Simulation summary

Q: What does r²SCAN+rVV10 give for Cs3AlBi2 (Ibam)?
A: The principal EFG component Vzz at the Al site is -0.09 ×10²¹ V/m², the electric field gradient asymmetry η at the aluminum nucleus is 0.95, the Al NQCC (absolute value) is 0.318 MHz, the highest NQR transition frequency for Al is 0.085 MHz, the principal EFG component Vzz at the Bi site is -44.9 ×10²¹ V/m² and the electric field gradient asymmetry η at the bismuth nucleus is 0.22.

Q: What does DFT-HSE06 give for Cr5Ti (Cmmm)?
A: The calculated band gap is 0.0 eV.

Q: What does DFT-HSE06 give for CuO5Se (P21/c)?
A: The calculated minimum direct band gap is 3.36 eV.

Task: estimate the r²SCAN+U result for AsBCoNa3O7 (P21/m).
Answer: ΔEf -1.9 eV per atom